Computed values

compound	space group	functional	formation energy [eV per atom]
Au₇PS₆	P2₁3, No. 198	r²SCAN	-0.07
Sc₂Rh₅Si	Cmmm, No. 65	r²SCAN	-0.91
GaNbO₃	R3̄, No. 148	r2SCAN+rVV10	-2.23
Cu₂GeTeS₂	Imm2, No. 44	r2SCAN+rVV10	-0.30